{"compound": "ZnLaRu2Ge2", "space_group": "P4mm", "method": "rev-vdW-DF2", "DOS near E_F (about ±0.2 eV) [states/eV per atom]": 0.438}
{"compound": "ScZr2Al6", "space_group": "P6/mmm", "system": "on the lattice of ScZr2Ga6", "method": "DFT-r2SCAN", "DOS near E_F (about ±0.2 eV) [states/eV per atom]": 0.371}
{"compound": "LaScS2", "space_group": "R-3m", "method": "DFT-PBEsol", "DOS near E_F (about ±0.2 eV) [states/eV per atom]": 0.499, "mean Fermi speed [10⁵ m/s]": 5.953, "G_H [GPa]": 48.65, "Young's modulus (Voigt–Reuss–Hill average) [GPa]": 125.1, "elastic modulus C11 [GPa]": 154.4, "elastic modulus C12 [GPa]": 45.14}
{"compound": "SrMgIrGa", "space_group": "R3m", "system": "in the SrMgNiGa lattice", "method": "DFT (LDA)", "DOS near E_F (about ±0.2 eV) [states/eV per atom]": 0.520}
{"compound": "Cu2Te2S", "space_group": "C2/m", "system": "-1.5% (001) biaxial strain", "method": "DFT-HSE06", "DOS near E_F (about ±0.2 eV) [states/eV per atom]": 0.270, "E_strained − E_unstrained [meV/atom]": 1.769, "average of the two in-plane principal stresses (tension taken as positive) [GPa]": -0.835}
{"compound": "V3PtN", "space_group": "Pmmm", "method": "DFT-HSE06", "DOS near E_F (about ±0.2 eV) [states/eV per atom]": 0.423}
{"compound": "WMnNiAl", "space_group": "F-43m", "method": "vdW-DF-C09", "DOS near E_F (about ±0.2 eV) [states/eV per atom]": 1.162, "mean Fermi speed [10⁵ m/s]": 2.500}
{"compound": "TaCu", "space_group": "P-6m2", "system": "in the TaAl lattice", "method": "TM", "DOS near E_F (about ±0.2 eV) [states/eV per atom]": 0.656, "mean Fermi speed [10⁵ m/s]": 4.021}
{"compound": "La2PSb", "space_group": "P4/mmm", "system": "on the lattice of La2AsSb", "method": "DFT-HSE06", "DOS near E_F (about ±0.2 eV) [states/eV per atom]": 0.044}
{"compound": "W5Al", "space_group": "P4/mmm", "system": "in the Cr5Al lattice", "method": "DFT (LDA)", "DOS near E_F (about ±0.2 eV) [states/eV per atom]": 0.716}
{"compound": "Hf3VN4", "space_group": "Pmmm", "method": "DFT-PBEsol", "DOS near E_F (about ±0.2 eV) [states/eV per atom]": 0.421, "spin polarisation of the electronic states near the Fermi level [%]": 15.36, "G_H [GPa]": 160.9, "Young's modulus (Voigt–Reuss–Hill average) [GPa]": 402.1, "largest on-site spin moment [Bohr magnetons]": 0.985, "ν (Hill average)": 0.249}
{"compound": "VTaGe4", "space_group": "C2/m", "method": "DFT (LDA)", "DOS near E_F (about ±0.2 eV) [states/eV per atom]": 0.351}
{"compound": "Ti2AuB2", "space_group": "Cmmm", "method": "MS0", "DOS near E_F (about ±0.2 eV) [states/eV per atom]": 0.336}
{"compound": "Ru3Ir", "space_group": "P-6m2", "method": "DFT-PBEsol", "DOS near E_F (about ±0.2 eV) [states/eV per atom]": 0.753, "mean Fermi speed [10⁵ m/s]": 6.122, "isotropically averaged Drude plasma energy [eV]": 7.996, "in-plane Drude plasma frequency [eV]": 8.347, "c-axis Drude plasma frequency [eV]": 7.243, "bulk resistivity × MFP, directional mean [10⁻¹⁶ Ω m²]": 5.239}
{"compound": "LaCr2Si2C", "space_group": "P4/mmm", "system": "uniaxial strain ∥ [001]: -1%", "method": "DFT-HSE06", "DOS near E_F (about ±0.2 eV) [states/eV per atom]": 0.299, "E_strained − E_unstrained [meV/atom]": 1.416, "uniaxial stress (tension positive) [GPa]": -3.134}
{"compound": "NiCuSb2", "space_group": "P-3m1", "system": "+1% biaxial strain in the (11-20) plane", "method": "TPSS", "DOS near E_F (about ±0.2 eV) [states/eV per atom]": 0.379, "mean Fermi speed [10⁵ m/s]": 7.410}